Q: What does HSE06 on r²SCAN geometries give for an In atom (neighbours O at 2.07, 2.10, 2.11, 2.16, 2.20 and 2.48 Å; nearest metal Ga at 3.00 Å; 4.68 Å from the defect) at interstitial H (charge 0; as H on metal; nearest metals Zn at 1.8 Å, In at 2.4 Å, Zn at 2.5 Å, In at 2.9 Å and Ga at 3.2 Å) in InGaZnO4 in a low-density amorphous state at 5.53 g/cm³ (remark: a learned potential made the glass; this method's Ga and In couplings were 30 to 70% too small in two measured radicals; the isotropic part lacks core polarization; this form is never the stable one in HSE06)?
A: The Fermi contact term for ¹¹⁵In is 11.0 MHz, the principal ¹¹⁵In hyperfine coupling constant of least magnitude is 5.8 MHz, the second-strongest principal hyperfine coupling to the indium-115 nucleus is 6.2 MHz and the ¹¹⁵In hyperfine coupling tensor principal component (largest in magnitude) is 21.1 MHz.

Q: What does a collision-limit estimate on ωB97M-V//PBE0-D3(BJ) with Lindemann falloff give for the gas-phase reaction Al(CH3)I2 → AlI2 + CH3 (remark: not checked against measurements)?
A: The decadic logarithm of the maximum rate coefficient in s⁻¹ at 300 °C in 100 Pa of N2 is -13.3.

Task: estimate the ωB97X-D3(BJ) result for gaseous Si(iBu)Cl3⁻ (doublet, anion of: trichloro(isobutyl)silane).
Answer: center–ligand internuclear distance R(Si–C) 1.896 angstrom, distance from the Si centre to the nearest ligand Cl atom 2.122 angstrom, maximum Si–Cl distance (central atom to ligand) 2.287 angstrom, θ_min(C–Si–Cl) 95 degrees, widest C–Si–Cl angle 103 degrees and minimum Cl-Si-Cl angle 97 degrees

Q: What does LDA give for an antiparallel bilayer of SnSe2 on GaSe sliding from AbbA BaC to AbbA CbA stacking (sites lettered from the bottom, anions in capitals, strained to a common lattice) (remark: not checked against measurements; the LDA lacks long-range dispersion)?
A: The interlayer binding energy (in AbbA CbA stacking) is 10.92 meV/Å².

Task: estimate the scalar-relativistic LDA result for a pair of neutral Mo and Re atoms in vacuum (lowest electronic state found, relative to the separated-atom limit) (remark: not checked against measurements; lacks spin-orbit coupling, which matters here).
Answer: interaction energy at a separation of 1.8 Å -4.841 eV and interaction energy at a separation of 2 Å -5.676 eV

Task: estimate the r²SCAN ΔSCF on r²SCAN+rVV10 geometries result for a surface Al atom (bonded to 3 N, and to F of the adsorbate; 1.9 Å below the adsorbate-free surface's top heavy atom) beside reacted XeF2 (split into Xe (with no bond to the surface), F (with no bond to the surface) and F (on Al)) on AlN(0001), with NH2 on three in four of the top Al atoms and NH3 on the rest (coverage 1.00 per nm²) (remark: its lab check passed, but had no case like this; the slab has an unscreened polarization field; the slab's own field lowers the top's lines by roughly 0.55 eV against the substrate's; its calibration, in a metal, may not carry over; other products may be lower).
Answer: BE(Al 2p3/2) relative to E_vac of the surface prior to adsorption (single-line experimental calibration) 77.36 eV

Task: estimate the transition-state theory on r²SCAN+rVV10 (no better than guessing on published processes) result for the initial uptake of Mo(C6H6)2 after the inhibitor bis(dimethylamino)dimethylsilane (100 Pa; a layer with a one-molecule gap in each cell wherever it stays) on bare TiN(100) versus amorphous Al2O3 with 7.2 OH per nm² (precursor at 10 Pa) (remark: this method missed its lab check on sticking probabilities; first steps on ideal surfaces, not a film's selectivity; one patch of a glass that a learned potential made; the slab has a lower form; this approach missed its lab check on selectivity; uptake on TiN(100) is rough).
Answer: base-10 logarithm of the TiN(100)-to-Al2O3 uptake rate ratio at 150 °C 10.6

Task: estimate the r²SCAN+rVV10//rev-vdW-DF2 result for the reaction Ir(EtCp)(chd)* → Ir(cyclo[C(CHCH3)CHCHCHCH])(chd)* + H* on Ir(111) precovered with 5.0 O per nm² (1.61 nm² cell, chd: 1,3-cyclohexadiene) (remark: the same calculation in rev-vdW-DF2 missed its lab check on clean surfaces' barriers; an adsorbed state may be short-lived).
Answer: transition-state energy relative to the adsorbed reactant 0.49 eV

Task: estimate the r2SCAN result for the polar Pca2₁ phase of HfO2 with 12.5 cat.% Sc and 12.5 cat.% Ta (at zero stress, one Hf24Sc4Ta4O64 SQS realization, spatially uniform switching, roles of polar and spacer layers exchanged) (remark: not checked against measurements).
Answer: activation barrier for ferroelectric switching 49.8 meV per formula unit, end-point energy difference of the switching path (final minus initial) at fixed dopant arrangement 2.2 meV per formula unit and c-axis spontaneous polarization, half the polarization change on switching 52.4 μC/cm²

Q: What does r2SCAN give for a Zn atom (bonded to 4 O; 3.50 Å from the defect) at an O vacancy (charge 0; the missing O was bonded to 1 In and 2 Ga; nearest metals Ga at 1.2 Å, In at 1.9 Å, Ga at 2.1 Å, Ga at 3.3 Å and Zn at 3.4 Å) in amorphous In-Ga-Zn-O (In:Ga:Zn = 2:1:2) (remark: not checked against measurements; a learned potential made the glass; it may ionize in a larger cell; with the core hole its sign may differ)?
A: The initial-state ΔBE(Zn 1s) vs. the Zn mean in the defect-free film is 0.10 eV and the initial-state chemical shift of the Zn 1s XPS binding energy from the same atom's defect-free value is 0.23 eV.

Q: What does transition-state theory on rev-vdW-DF2//r²SCAN+rVV10 give for the reaction [C4H9S]* + HfCl4 → Cl* + [C4H9S]HfCl3 at a full inhibitor layer of butanethiol (bound by BuSH → C4H9S* + ½ H2; 5.7 per nm²) on Ru (0001), bare (1.57 nm² periodic slab, gas held at 10 Pa) (remark: not checked against measurements; from a constrained structure, not a true saddle; the separated products may be too high; the top may be a constrained point on the way into the layer; with estimated vibrations)?
A: The log10 of the site-normalised net rate (s⁻¹) at 150 °C, parallel reactions not considered is -28.0, the log10 of the site-normalised net rate (s⁻¹) at 250 °C, parallel reactions not considered is -22.6 and the log10 of the site-normalised net rate (s⁻¹) at 350 °C, parallel reactions not considered is -18.9.

Task: estimate the rev-vdW-DF2 result for CH2NH(ads) → CHNH(ads) + H(ads) on Al-terminated γ-TiAl(110) (remark: this method missed its lab check).
Answer: transition-state energy relative to the adsorbed reactant 0.32 eV and ETS − E(gas-phase reactant) -1.32 eV

Q: What does r2SCAN give for an In atom (bonded to 6 O; 2.77 Å from the defect) at interstitial H (charge -1; as a hydroxyl; nearest metals Zn at 2.3 Å, In at 2.6 Å, In at 2.8 Å, Zn at 2.9 Å and In at 2.9 Å) in amorphous In-Ga-Zn-O (In:Ga:Zn = 5:1:6) (remark: not checked against measurements; a learned potential made the glass; it may ionize in a larger cell; metals trap two of the electrons, and in HSE06 such forms are almost never as stable as charge +1; without the cell's charged background, about 0.2 eV higher per unit of positive charge; with the core hole its sign may differ)?
A: The initial-state ΔBE(In 1s) vs. the In mean in the defect-free film is 0.23 eV and the initial-state chemical shift of the In 1s XPS binding energy from the same atom's defect-free value is 0.06 eV.

Q: What does scalar-relativistic r²SCAN give for a pair of neutral Ne and La atoms in vacuum (lowest unrestricted SCF solution located)?
A: The S² expectation value at an internuclear distance of 1.1 Å is 1.42, the S² expectation value at an internuclear distance of 1.2 Å is 1.37, the S² expectation value at an internuclear distance of 1.3 Å is 1.30, the S² expectation value at an internuclear distance of 1.4 Å is 1.24, the S² expectation value at an internuclear distance of 1.5 Å is 1.22 and the S² expectation value at an internuclear distance of 1.6 Å is 1.22.

Q: What does r2SCAN give for an O atom (bonded to 3 In and 1 Zn; 3.17 Å from the defect) at an O vacancy (charge 0; the missing O was bonded to 3 In and 1 Zn; nearest metals In at 1.8 Å, In at 2.0 Å, Zn at 2.1 Å, In at 2.6 Å and Ga at 3.3 Å) in amorphous In-Ga-Zn-O (In:Ga:Zn = 2:1:1) (remark: not checked against measurements; a learned potential made the glass; with the core hole its sign may differ)?
A: The initial-state ΔBE(O 1s) vs. the O mean in the defect-free film is -0.06 eV and the initial-state chemical shift of the O 1s XPS binding energy from the same atom's defect-free value is -0.17 eV.

Q: What does r2SCAN give for interstitial C (C(i)) diffusion in Ti2N (#136) (at rest C takes a site of N and pushes that atom out, at the highest saddle for diffusion along [001], C next to 4 Ti)?
A: The QTAIM atomic charge q(C) is -1.74 e and the C Bader volume is 12.7 Å³.

Task: estimate the ωB97M-V//ωB97X-D3(BJ) result for the gas-phase dissociation ZnCl(Me-amd)⁺ → ZnCl + Me-amd⁺ (rearranged) (Me-amd: N,N'-dimethylacetamidinato) (remark: not checked against measurements).
Answer: dissociation energy D_0 4.06 eV

Task: estimate the HISS result for O-vacancy defect in a-In-Ga-Zn-O of metal composition In:Ga:Zn = 1:4:1 (atomic) (simulation cell of 174 atoms, sample ID 3, Fermi level at the conduction band bottom, energies vs. ½O2) (remark: a learned potential made the glass; not checked against measurements).
Answer: formation energy at the most stable site in charge state +2 3.94 eV and formation energy at the most stable site in charge state 0 3.06 eV

Q: What does r2SCAN give for a Zn atom (bonded to 4 O; 3.61 Å from the defect) at interstitial H (charge -1; as a hydroxyl; nearest metals Zn at 2.3 Å, Zn at 2.4 Å, Zn at 2.4 Å, Zn at 2.5 Å and In at 2.8 Å) in indium zinc oxide (amorphous, 1 In per 5 Zn) (remark: such values missed their lab check; a learned potential made the glass; it may ionize in a larger cell; metals trap two of the electrons, and in HSE06 such forms are almost never as stable as charge +1)?
A: The C_Q (e²qQ/h) of ⁶⁷Zn is 25.4 MHz and the electric-field-gradient (EFG) asymmetry η is 0.88.

Q: What does r²SCAN+rVV10 give for the P21/c monoclinic phase of ZrO2 with Al dopants on 12.5% of cation sites and W co-dopants on 6.25% (relaxed lattice parameters and positions (zero stress), one Zr26Al4W2O64 SQS, no configurational averaging)?
A: The effective coordination number of oxygen is 3.0 and the mean interatomic distance from O to its bonded neighbors is 2.074 angstrom.

Task: estimate the LDA on r²SCAN geometries result for 1/6[11-2](111) slip in ZnTe (#216) (glide set, ε∥ = +2% (biaxial, in the slip plane, tension positive)) (remark: not checked against measurements).
Answer: unstable stacking energy, atoms relaxed only perpendicular to the fault plane 659 mJ/m² and generalised stacking fault energy at complete slip, with relaxation restricted to the normal direction 34.7 mJ/m²

Task: estimate the LAK on r²SCAN geometries result for an O atom (bonded to 2 In and 2 Zn at 2.01 to 2.31 Å) in amorphous In-Ga-Zn oxide (In:Ga:Zn = 3:1:2) (defect-free, quenched sample 6) (remark: such values missed their lab check; a learned potential made the glass).
Answer: ¹⁷O NMR quadrupolar coupling parameter C_Q -2.46 MHz

Q: What does r²SCAN+rVV10 give for one Ru adatom on freestanding monolayer h-BN with a single V_B, in-plane lattice expanded by 4% biaxially (at the energy maximum along the penetration reaction coordinate)?
A: The vertical distance from the sheet midplane is 0.00 angstrom, the Bader effective charge of Ru, positive for electron loss is 1.01 e, the site-projected moment of Ru (Hirshfeld scheme) is 0.76 μB, the net spin moment is 1 μB, the d_min(Ru–N) is 1.80 angstrom and the E_def(sheet) is 0.41 eV.

Task: estimate the LAK + Boltzmann transport result for Si-terminated fluorite NiSi2(111) under a thin melt-quenched TiN layer (average over 2 samples of a layer with 44 atoms/nm², first interlayer spacing 0.78 Å as cut, measured to the next (Ni) layer, 151 Å² surface supercell) (remark: the same calculation in r2SCAN missed its lab check on pure metals; a learned potential made the layer; so thin a layer can crystallize, which makes the result depend on the cell).
Answer: complement of the specularity parameter, 1 - p (0 for specular scattering) 0.762 and Δρ·d per surface, thick-film limit 23.88 μΩ cm nm